Computed values

HSE predicts that O on C's site with added H near the interface of nitrided SiO2 on the polar faces of 4H-SiC (3.3 Å into the 4H-SiC from interface 1, the Si face, (0001), of 4H-SiC against nitrided SiO2) (remark: one site in one model; one charge is only metastable; this method missed its lab check) has an ε(+2/+1) − E_VBM, 4H-SiC of -1.18 eV.